Computed values

r²SCAN+rVV10 gives P63mc AlN(11-20) on Pnma YScO3(110) a W_sep of 2.69 J/m², a minimum atom–atom distance between film and substrate of 1.76 angstrom and an interfacial dipole of 2.02 eV.

r²SCAN+rVV10 gives Fm-3m CaTe(100) on F-43m CdTe(110) a W_sep of 0.439 J/m², a minimum atom–atom distance between film and substrate of 3.00 angstrom and an interfacial dipole of -0.839 eV.

r²SCAN+rVV10 gives hexagonal ZnO(0001)A/antifluorite Li2O(111) a W_sep of 1.94 J/m², a minimum atom–atom distance between film and substrate of 1.87 angstrom and an interfacial dipole of 1.92 eV.

r²SCAN+rVV10 gives Cmcm TiSi2(010) on Pnma SnSe(100) (remark: this method failed a lab check: work of separation) a W_sep of 1.37 J/m².

r²SCAN+rVV10 gives orthorhombic ThS2(100)/cubic SnF3(100) a W_sep of 0.885 J/m², a minimum atom–atom distance between film and substrate of 2.24 angstrom and an interfacial dipole of 0.818 eV.

r²SCAN+rVV10 predicts that antifluorite Li2O(111)/trigonal SrMg2N2(0001) has a W_sep of 0.371 J/m², a minimum atom–atom distance between film and substrate of 2.26 angstrom and an interfacial dipole of -1.18 eV.

r²SCAN+rVV10 predicts that rhombohedral KSmS2(0001)/rhombohedral Ba3W2O9(11-23) has a W_sep of 0.305 J/m², a minimum atom–atom distance between film and substrate of 2.50 angstrom and an interfacial dipole of -1.62 eV.

r²SCAN+rVV10 predicts that tetragonal SnF4(001)/orthorhombic PtF4(010), coincidence cell 2 has a W_sep of 0.253 J/m², a minimum atom–atom distance between film and substrate of 2.00 angstrom and an interfacial dipole of -0.912 eV.

r²SCAN+rVV10 predicts that the SnO2-terminated BaSnO3(001)–Rh(001) interface (remark: this method failed a lab check: a work of adhesion's change between two substrates) has a W_sep of 2.21 J/m², a metal–substrate work of adhesion W_a (not exceeding 2σ_metal) of 2.21 J/m² and a contact angle of 106 deg.

r²SCAN+rVV10 gives tetragonal CaMoO4(001)/tetragonal K2PdCl4(001) a W_sep of 0.183 J/m², a minimum atom–atom distance between film and substrate of 2.75 angstrom and an interfacial dipole of 0.199 eV.

r²SCAN+rVV10 predicts that R-3c AlF3(01-12) on P42/mnm SnO2(100), fit 2 has a W_sep of 1.41 J/m², a minimum atom–atom distance between film and substrate of 1.93 angstrom and an interfacial dipole of 2.01 eV.

r²SCAN+rVV10 gives δ-ZnCl2(100)/orthorhombic ZnSiN2(100), coincidence cell 2 a W_sep of 1.28 J/m², a minimum atom–atom distance between film and substrate of 1.87 angstrom and an interfacial dipole of -0.700 eV.

r²SCAN+rVV10 gives cubic HoTl(110)/cubic BeSe(110) (remark: this method failed a lab check: work of separation) a W_sep of 1.19 J/m².

r²SCAN+rVV10 gives perovskite LaLuO3(001)/hexagonal CaTa4O11(10-12) a W_sep of 2.04 J/m², a minimum atom–atom distance between film and substrate of 1.97 angstrom and an interfacial dipole of -1.69 eV.

r²SCAN+rVV10 predicts that palmierite-type Sr3V2O8(0001)/monoclinic In2Ge2O7(110) has a W_sep of 1.04 J/m², a minimum atom–atom distance between film and substrate of 2.19 angstrom and an interfacial dipole of -3.22 eV.

r²SCAN+rVV10 predicts that Pm-3m CuAu3(100) on Pm-3m SrTiO3(100) (remark: this method failed a lab check: work of separation) has a W_sep of 1.29 J/m².

r²SCAN+rVV10 predicts that R-3m Sb2Te3(0001) on P63/mmc WS2(0001) has a W_sep of 0.277 J/m², a minimum atom–atom distance between film and substrate of 3.48 angstrom and an interfacial dipole of -0.0750 eV.

r²SCAN+rVV10 predicts that rock-salt LiF(100)/hexagonal WS2(0001), coincidence cell 2 has a W_sep of 0.303 J/m², a minimum atom–atom distance between film and substrate of 2.87 angstrom and an interfacial dipole of -0.0515 eV.

r²SCAN+rVV10 predicts that I41/a CaWO4(001) on Ia-3 In2O3(100) has a W_sep of 1.23 J/m², a minimum atom–atom distance between film and substrate of 2.16 angstrom and an interfacial dipole of -0.510 eV.

r²SCAN+rVV10 gives cubic NaF(100)/spinel ZnAl2S4(100) a W_sep of 0.337 J/m², a minimum atom–atom distance between film and substrate of 1.83 angstrom and an interfacial dipole of -2.21 eV.

r²SCAN+rVV10 predicts that P42/nmc ZrO2(100) on C2/c Lu2SiO5(20-1) has a W_sep of 1.61 J/m², a minimum atom–atom distance between film and substrate of 2.00 angstrom and an interfacial dipole of -0.760 eV.

r²SCAN+rVV10 predicts that Fm-3m NbC(100) on P213 PdGa(100) has a W_sep of 1.57 J/m², a minimum atom–atom distance between film and substrate of 2.16 angstrom and a Φ(film) − Φ(substrate) of -0.952 eV.

r²SCAN+rVV10 predicts that TiSi2(111) [Fddd]/δ-Ni2Si(101) has a W_sep of 3.25 J/m², a minimum atom–atom distance between film and substrate of 2.17 angstrom and a Φ(film) − Φ(substrate) of -0.466 eV.

r²SCAN+rVV10 gives P-3m1 MgBr2(0001) on P-3m1 Sm2O2S(0001) a W_sep of 0.344 J/m², a minimum atom–atom distance between film and substrate of 3.30 angstrom and an interfacial dipole of -0.632 eV.